{"formula": "amorphous indium-zinc oxide (1:2 In:Zn)", "case": "O atom (bonded to 1 In and 3 Zn at 1.95 to 2.15 Å), quenched structure 7, no defects", "xc": "HSE06 on r2SCAN geometries", "remark": "such values missed their lab check; a learned potential made the glass; the sign means little, as η is near 1", "¹⁷O quadrupolar coupling constant C_Q [MHz]": 1.97}